DFT results

At the r2SCAN meta-GGA level, the potassium sodium molybdenum carbide K7Na8MoC16 in Pm shows a largest atomic magnetic moment of 2.18 μB and a net magnetization of 0.09 T. At the r2SCAN meta-GGA level, the sodium cadmium oxide NaCd3O4 in Pm-3m (remark: the magnetic order is undecided) shows a largest atomic magnetic moment of 0.16 μB, a net magnetization of 0.08 T, a Fermi-level spin polarization magnitude of 30 % and an energy of the lowest non-ferromagnetic order relative to the ferromagnetic state of 3 meV per magnetic atom. At the r2SCAN+rVV10 level, GaIn13MnMgLiAs16 in P1 (remark: the magnetic order is undecided) shows a largest atomic magnetic moment of 3.98 μB, a net magnetization of 0.05 T and a Fermi-level spin polarization magnitude of 83 %. At the r2SCAN meta-GGA level, Zr2Mn2FeAl in Cmcm shows a largest atomic magnetic moment of 3.25 μB, a net magnetization of 0.00 T, a Fermi-level spin polarization magnitude of 0.00 % and an energy of the lowest non-ferromagnetic order relative to the ferromagnetic state of -13 meV per magnetic atom.